Computed values

CH3KO4S [P2_1/c, #14]
functional: r2SCAN+rVV10
second-order elastic constant C46: 0.8 GPa